First-principles data

compound  case  functional  remark  result
slab model of the orthorhombic Pca21 HfO2 (010) surface (free-standing, 6 cation layers)  c-axis polarization, 2 NH3 added to each side of the slab, in-plane cell area 26 Å²  r²SCAN+rVV10  not checked against measurements; the lowest empty level may be a vacuum state; sensitive to the arrangement of H; the k-mesh can miss a band edge  electron affinity referenced to the mean vacuum level of the two surfaces 0.55 eV; calculated bandgap (counting any surface states) 4.30 eV
slab model of the orthorhombic Pca21 Hf0.5Zr0.5O2 (001) surface (free-standing, 2 cation layers)  polarization along c, alternating Hf and Zr planes, 1 F⁻ adsorbed on the positive surface and as many O replaced by F on the negative surface per 26 Å² cell  r²SCAN+rVV10  not checked against measurements; it may have no barrier to the lower form; only metastable; the k-mesh can miss a band edge  bulk-based EA of the positively polarized surface 3.19 eV; bulk-referenced electron affinity (negative polarization face) 3.16 eV
slab model of the orthorhombic Pca21 ZrO2 (010) surface (free-standing, 8 cation layers)  polar c axis, optimized in-plane lattice constants, as-cut surface areas used, unpassivated  HSE06 on r²SCAN+rVV10 geometries  not checked against measurements; the k-mesh can miss a band edge  electron affinity E_vac − EC (bulk EC, avg. of both faces) 2.92 eV